Calculated properties

When orthorhombic In16O17 in Amm2, orthorhombic is calculated with r2SCAN, the κ-weighted median phonon MFP (r2SCAN, BTE, 300 K) is 58.7 nm, the r2SCAN-BTE orientationally averaged lattice thermal conductivity at room temperature in the isotopically pure limit is 13.23 W m⁻¹ K⁻¹ and the four-phonon contribution to the total scattering rate of heat-carrying phonons at room temperature (BTE, r2SCAN) is 5.8 %.
We ran r2SCAN on monoclinic ordered Mg0.25Hg0.75As4 in P21, monoclinic and found that its κ-weighted median phonon MFP (r2SCAN, BTE, 300 K) is 15.6 nm, its r2SCAN-BTE orientationally averaged lattice thermal conductivity at room temperature in the isotopically pure limit is 0.48 W m⁻¹ K⁻¹ and its four-phonon contribution to the total scattering rate of heat-carrying phonons at room temperature (BTE, r2SCAN) is 21.5 %.
We ran r2SCAN+rVV10 on RbSn3Sb3 in P3m1 and found that its κ-weighted median phonon MFP (r2SCAN, BTE, 300 K) is 10.1 nm and its four-phonon contribution to the total scattering rate of heat-carrying phonons at room temperature (BTE, r2SCAN) is 15.8 %.
When γ-manganese selenide is calculated with r2SCAN, the κ-weighted median phonon MFP (r2SCAN, BTE, 300 K) is 94.2 nm and the four-phonon contribution to the total scattering rate of heat-carrying phonons at room temperature (BTE, r2SCAN) is 28.9 %.
We ran r2SCAN+rVV10 on monoclinic nickel phosphorus triselenide (NiPSe3) in C2/m, monoclinic and found that its κ-weighted median phonon MFP (r2SCAN, BTE, 300 K) is 73.0 nm and its four-phonon contribution to the total scattering rate of heat-carrying phonons at room temperature (BTE, r2SCAN) is 5.7 %.
We ran r2SCAN on rhombohedral LiAlW4Si7N16 in R3m, rhombohedral and found that its κ-weighted median phonon MFP (r2SCAN, BTE, 300 K) is 336.7 nm, its r2SCAN-BTE orientationally averaged lattice thermal conductivity at room temperature in the isotopically pure limit is 102.23 W m⁻¹ K⁻¹ and its four-phonon contribution to the total scattering rate of heat-carrying phonons at room temperature (BTE, r2SCAN) is 1.7 %.
When monoclinic MnGeO4 in P2/c, monoclinic is calculated with r2SCAN, the κ-weighted median phonon MFP (r2SCAN, BTE, 300 K) is 100.0 nm and the four-phonon contribution to the total scattering rate of heat-carrying phonons at room temperature (BTE, r2SCAN) is 1.8 %.
We ran r2SCAN on trigonal manganese(II) hexacyanoruthenate(II) (Mn2Ru(CN)6) in P-31m, trigonal and found that its κ-weighted median phonon MFP (r2SCAN, BTE, 300 K) is 22.0 nm and its four-phonon contribution to the total scattering rate of heat-carrying phonons at room temperature (BTE, r2SCAN) is 34.0 %.
We ran r2SCAN on Ag2AuSn5P6 in P-3m1 and found that its κ-weighted median phonon MFP (r2SCAN, BTE, 300 K) is 11.9 nm and its four-phonon contribution to the total scattering rate of heat-carrying phonons at room temperature (BTE, r2SCAN) is 12.6 %.
We ran r2SCAN+rVV10 on FeTaTe3 in P21/m and found that its κ-weighted median phonon MFP (r2SCAN, BTE, 300 K) is 45.3 nm and its four-phonon contribution to the total scattering rate of heat-carrying phonons at room temperature (BTE, r2SCAN) is 3.8 %.
When orthorhombic HfNiSi in Pnma, orthorhombic is calculated with r2SCAN, the κ-weighted median phonon MFP (r2SCAN, BTE, 300 K) is 83.6 nm and the four-phonon contribution to the total scattering rate of heat-carrying phonons at room temperature (BTE, r2SCAN) is 3.9 %.
We ran r2SCAN on Hg2Ge2AsP3 in C2 and found that its κ-weighted median phonon MFP (r2SCAN, BTE, 300 K) is 48.3 nm and its four-phonon contribution to the total scattering rate of heat-carrying phonons at room temperature (BTE, r2SCAN) is 21.4 %.
We ran r2SCAN on Mg3W2Mo3N10 in P63/mmc and found that its κ-weighted median phonon MFP (r2SCAN, BTE, 300 K) is 107.2 nm, its r2SCAN-BTE orientationally averaged lattice thermal conductivity at room temperature in the isotopically pure limit is 85.39 W m⁻¹ K⁻¹, its four-phonon contribution to the total scattering rate of heat-carrying phonons at room temperature (BTE, r2SCAN) is 2.0 % and its r2SCAN isotope effect P = (κ_pure − κ_nat)/κ_nat on the lattice thermal conductivity at room temperature is 23.7 %.
When Ca3Hg3Sb4 in Cmc21 is calculated with r2SCAN, the κ-weighted median phonon MFP (r2SCAN, BTE, 300 K) is 13.6 nm and the four-phonon contribution to the total scattering rate of heat-carrying phonons at room temperature (BTE, r2SCAN) is 22.3 %.
When YbVO4 in I41/amd is calculated with r2SCAN, the κ-weighted median phonon MFP (r2SCAN, BTE, 300 K) is 19.6 nm and the four-phonon contribution to the total scattering rate of heat-carrying phonons at room temperature (BTE, r2SCAN) is 12.9 %.